Formula & Space group & System & Method & Result \\
\hline
Ca3Al2O6 & I4/mmm & holes & HSE06 + SOC & Seebeck coefficient at 600 K (doping 1e+18 per cm³) 615 μV/K; Seebeck coefficient at 600 K (doping 1e+19 per cm³) 417 μV/K; Seebeck coefficient at 600 K (doping 1e+20 per cm³) 221 μV/K; Seebeck coefficient at 600 K (doping 1e+21 per cm³) 79 μV/K \\
Ga2Ti2O7 & P21/c & holes & r2SCAN + SOC & Seebeck coefficient at 600 K (doping 1e+18 per cm³) 702 μV/K; Seebeck coefficient at 600 K (doping 1e+19 per cm³) 504 μV/K; Seebeck coefficient at 600 K (doping 1e+20 per cm³) 309 μV/K; Seebeck coefficient at 600 K (doping 1e+21 per cm³) 135 μV/K \\
AsInOSr & P6$_3$mc & electron transport & HSE06 + SOC & Seebeck coefficient at 600 K (doping 1e+18 per cm³) -350 μV/K; Seebeck coefficient at 600 K (doping 1e+19 per cm³) -168 μV/K; Seebeck coefficient at 600 K (doping 1e+20 per cm³) -61 μV/K \\
AgCd2AlTe4 & I-42m & holes & HSE06 + SOC & Seebeck coefficient at 600 K (doping 1e+18 per cm³) 578 μV/K; Seebeck coefficient at 600 K (doping 1e+19 per cm³) 382 μV/K; Seebeck coefficient at 600 K (doping 1e+20 per cm³) 198 μV/K; Seebeck coefficient at 600 K (doping 1e+21 per cm³) 69 μV/K \\